| Formula | Symmetry | System | Theory | Result |
|---|---|---|---|---|
| tetragonal Ru3 Ta2 Ti2 W1 | P4mm, no. 99 | (2,2) superlattice | LDA | theoretical band gap 0.00 eV |
| monoclinic B2 Ir1 Rh1 Sr1 | P2/c, no. 13 | (2,2) superlattice | GGA-PBEsol | volume 15.0 Å³/atom |